Q: What does DFT-LDA give for MnIrSi2 (space group C2/m, No. 12)?
A: The near-Fermi-level density of states (DOS, window half-width ≈ 0.4 eV) is 0.323 states/eV per atom.